Simulation summary

monoclinic SrSnBr4 (P2/m, No. 10) was studied in DFT (LDA), where its volume equals 31.4 Å³/atom.
Within N12-SX, monoclinic In3Y2SbTe6 (Cm, No. 8) is found to have a hole mass (harmonic mean over directions) of 0.284 m_e and an energy of mixing from InYTe2 and InSbTe2 in the R3m structure of 1.825 meV/atom.
trigonal BaBePH (P3m1, No. 156) was studied in RPA@r2SCAN, where its formation energy equals -0.82 eV/atom.
Within PBEsol+DMFT, tetragonal Rh2ZnB2 (I4/mmm, No. 139) is found to have a largest lasting moment of a d shell in the paramagnet of 0.043 μB, a largest instantaneous moment of a d shell of 1.194 μB and a mass enhancement of the quasiparticles of 1.077.
orthorhombic ZrVNiSi3 (Amm2, No. 38) was studied in HSEsol, where its computed band gap equals 0.00 eV.
Within DFT-PBEsol, tetragonal CaTiPd2 (P4/mmm, No. 123) (remark: without LO-TO splitting) is found to have a highest zone-center phonon of 240 cm-1.
Within rev-vdW-DF2, trigonal SrCoO2 (P3121, No. 152) is found to have a density of states within about 0.4 eV of the Fermi level of 0.638 states/eV per atom, a spin polarisation near the Fermi level of -91.76 % and a largest spin moment on one atom of 2.409 μB.
Within DFT-HSE06, tetragonal HfZrZnIn (I4/mmm, No. 139) is found to have a bulk modulus of 103 GPa.